First-principles data

* ZnN2O6 (Pa-3), -2.4% uniaxial strain along [110]: DFT (PBEsol) directionally averaged hole effective mass (harmonic mean) 3.449 m_e, ΔE vs. the undeformed cell 1.089 meV per atom, uniaxial stress σ (positive in tension) -0.961 GPa
* HfGe2Si3N8 (Cc): HSE06 hybrid DFT (remark: doubtful) directionally averaged hole effective mass (harmonic mean) 1.847 m_e
* C7H3ClN2O2 (P-1), (001) biaxial strain, ε = +1.5%: DD-RSH-CAM computed VBM–CBM gap 5.8 eV
* Hf-Mo-Co compound Hf5MoCo4 (P4/mmm): SevenNet-l3i5 (machine-learned potential) lowest zone-centre optic mode frequency (negative when imaginary) 23.07 cm⁻¹
* La4Zn4SiGe3 (C2): HSE12 computed VBM–CBM gap 0.0 eV
* FePd4Au (Pmmm), spins up-down-up-down: HISS magnetization M 0.0 μB per atom
* Ni2AgPb (P4/mmm): MACE-MPA-0 (machine-learned potential) cell volume per atom 16 A^3/atom
* plutonium iridium silicide (PuIr2Si2) (P4/nmm), +2.25% axial strain in the [110] direction: PBEsol+SOC (remark: not the ground state) average DOS within approximately ±0.2 eV of the Fermi level 1.563 states/eV per atom, max. atomic spin moment m_s 4.409 μ_B, maximum absolute site-resolved orbital moment m_orb 2.865 μ_B